| Formula | Case | Method | Remark | Segregation energy from the sixth atomic layer to the second atomic layer (a fourfold site) (negative if favourable) [eV] | Segregation energy from the sixth atomic layer to the fourth atomic layer (negative if favourable) [eV] |
|---|---|---|---|---|---|
| clean GaAs(001)-(2×4)β2 | neutral Ge atom on Ga's site, in-plane supercell area 2.55 nm² | r²SCAN+rVV10 | this method missed its lab check; includes a rearrangement of the surface | -0.40 | -0.27 |